orthorhombic PtZn3 (1 0 0) surface (space group Pmmn), slab thickness = 4.4 Å
functional: OFR2
workfunction: 4.4 eV

Y2Rh2Zn (space group C2/c), (100) surface, 14.3 Å film
functional: HSE12s
workfunction: 3.3 eV